{"formula": "Si at the Σ3(111)[1-10] coherent twin boundary in fcc Ir", "case": "GB solute coverage = 1.3 atoms nm⁻²", "xc": "DFT (PBEsol)", "remark": "the same calculation in r2SCAN missed its lab check", "most negative segregation energy among the sites, from the most stable site in bulk Ir (negative = attractive) [eV]": -0.12}